Simulation summary

r2SCAN ΔSCF on r2SCAN+rVV10 geometries gives a C atom (bonded to 2 H and 2 C; C-C 1.51 to 1.53 Å) of intact adsorbed BuOH on dehydrated a-SiO$_2$ surface carrying free OH groups (1.4 per nm²) alongside strained, exposed Si atoms (coverage 0.69 per nm²) (remark: not checked against measurements; one small patch, and a learned potential made the glass; the surface is metastable, as it has a lower form) a core-level C 1s binding-energy shift (relative to C bonded to 2 H and 2 C in gaseous BuOH, 1.51 and 1.52 Å from its heavy neighbours) of 1.00 eV, an initial-state part of the C 1s shift (relative to C bonded to 2 H and 2 C in gaseous BuOH, 1.51 and 1.52 Å from its heavy neighbours) of 1.70 eV and a final-state (screening) part of the C 1s shift (relative to C bonded to 2 H and 2 C in gaseous BuOH, 1.51 and 1.52 Å from its heavy neighbours) of -0.70 eV.
RPBE ΔSCF on r2SCAN+rVV10 geometries gives a Si atom (bonded to 3 Cl and Si; one of 2 alike) of intact adsorbed Si2Cl6 on bare Rh(111) (coverage 1.01 per nm²) (remark: not checked against measurements; at best metastable, as a reacted form is lower) a Si 2p3/2 core-level shift relative to Si bonded to 3 Cl and one Si in gas-phase Si$_2$Cl$_6$ after adding the work function of the adsorbate-free surface of -1.77 eV.
r2SCAN + one-dimensional multiphonon theory with HSE06 coupling gives the point defect Rh$_\text{Ga}$ in gallium(III) nitride (net spin 2 μB at charge 0 and 3 μB at charge -1) (remark: such values missed their lab check badly, and real capture can be far faster) a direct non-radiative multiphonon capture cross-section for electrons at 300 K, defect initially in charge state 0 of 3.8e-16 cm².
HSE06 predicts that the point defect S$_\text{i}$ in aluminium nitride (in the lowest form on its migration path) (remark: not checked against measurements) has a minimum principal component of the elastic dipole tensor for q = 0 (positive = expansive) of 21.4 eV, an intermediate eigenvalue of the elastic dipole tensor in charge state 0 (positive for lattice expansion) of 21.6 eV and a largest eigenvalue of the defect force-dipole tensor at charge 0 (positive when the defect expands the lattice) of 31.7 eV.
PBEsol predicts that an NbOI2-type monolayer of NbOBr2 (at +4% strain along the metal-oxygen chain axis with the other axis held, relaxed from a polar start) (remark: not checked against measurements) has a 2D stress along the metal-oxygen chain axis (positive if tensile) of 2.93 N/m and a 2D stress along the halogen-bridged axis (positive if tensile) of 0.23 N/m.
ωB97X-D3(BJ) predicts that gaseous AlCl(NCO) (name: chloro(isocyanato)aluminium) has an Al–Cl separation of 2.098 angstrom, an Al–N separation of 1.774 angstrom and an angle between the Al–Cl and Al–N bonds of 117 °.
r2SCAN gives amorphous Ga$_2$O$_3$ with an O vacancy (mean over O sites bonded to 2 Ga) (remark: a learned potential made the glass; not checked against measurements) an energy offset from the mean O site, q = +2 of -0.22 eV.
r2SCAN+rVV10//rev-vdW-DF2 gives the dissociation of adsorbed CH$_2$NH$_2$ into adsorbed CHNH$_2$ and H on the Al/Rh-terminated RhAl(110) surface (remark: not checked against measurements) a reaction energy with each species adsorbed separately of 0.00 eV.
HSE06 gives the point defect Ta$_\text{i}$ in 1T-hafnium disulphide (P$\bar{3}$m1, trigonal) (remark: a lower state may be missing; a less sure level; this method missed its lab check on levels) an E$_{ZPL}$ (hole capture, initial charge +2) of 1.11 eV.
r2SCAN with HSE06 band edges + a polaron self-interaction correction predicts that the point defect Y$_\text{Zr}$ in ordered Hf$_{0.5}$Zr$_{0.5}$O$_2$ (P2$_1$, monoclinic) (an ordered alloy) (remark: a charge may not be stable; this method missed its lab check on levels) has a ZPL (e⁻ capture at q = 0) of 4.94 eV, a Franck–Condon shift for electron capture at charge 0 of 1.04 eV, a mean phonon energy E$_{ph}$ for capture of an electron by the 0 charge state of 51 meV, a lower bound on the Huang–Rhys factor S for electron capture in charge state 0 of 20.4, a classical barrier for nonradiative electron capture in the 0 charge state of 3.68 eV and an emission linewidth at 300 K for electron capture by the 0 charge state of 0.62 eV.
HISS gives oxygen interstitial in a-InGaZnO$_4$ (at a site where it rests at charge 0 as a peroxide ion, with O bonded to In at 2.16 Å, In at 2.40 Å, and O bonded to Ga at 1.86 Å, In at 2.24 Å) (remark: a learned potential made the glass; not checked against measurements, and a related check on crystals missed; one site in one model) a (0/2−) CTL below the CBM of 1.74 eV and a (0/2−) CTL above the VBM of 1.53 eV.
PBEsol ΔSCF on r2SCAN+rVV10 geometries predicts that a Si atom (bonded to 2 H and 2 I, and to O of the surface) of intact adsorbed SiH2I2 on hydroxylated α-Al2O3(0001), with 15.3 bridging OH per nm² (coverage 0.73 per nm²) (remark: its lab check passed, but had no case like this) has a binding energy E$_b$ of the silicon 2p3/2 level with respect to the vacuum level of the surface without adsorbates (calibrated to one measured line) of 105.78 eV.
r2SCAN+rVV10 predicts that one H2 molecule in Si$_{32}$C$_{16}$O$_{48}$H$_{32}$ model of organosilicate glass (SiCOH) in which one bridge in four is CH$_2$ (at one cell's bottleneck, in a ring of 9 Si, 3 C and 6 O atoms, centred 1.06 Å from the nearest atom of the undisturbed glass, closest contact H to H 1.94 Å, at the transition state) (remark: the glass is a bond-switching model) has a guest harm. vib. freq. (highest, glass fixed) of 4410 cm^-1, a 2nd highest harmonic eigenfrequency of the guest with the glass immobilised of 560 cm^-1, a guest harm. vib. freq. (3rd highest, glass fixed) of 460 cm^-1, a 4th highest harmonic frequency of the guest (host atoms fixed) of 420 cm^-1 and a 5th highest harmonic frequency of the guest (host atoms fixed) of 320 cm^-1.
PBE0-D3(BJ)//ωB97X-D3(BJ) predicts that the gas-phase dissociative electron attachment e⁻ + InCl3(NCMe) → InCl2(NCMe) + Cl⁻ (NCMe: acetonitrile) (remark: not checked against measurements) has a 0 K thermochemical threshold energy of 0.39 eV.
HSE06 predicts that Y3Pt2Ga9 (Immm) (r2SCAN structure, axes a < b < c) has a Sharvin conductance per unit area through the (111) plane of 0.412 ×10¹⁵ S/m².
HSE06+rVV10 on r2SCAN+rVV10 geometries gives one Mo atom on free-standing monolayer 1T-SnS2 with two S vacancies, one in each face and as close as they can be (remark: the same calculation in r2SCAN+rVV10 missed its lab check) a saddle-point energy for passing through, measured from the free-atom limit of -3.00 eV and a transition-state energy of through-layer migration, adatom on the pristine layer as reference of 0.53 eV.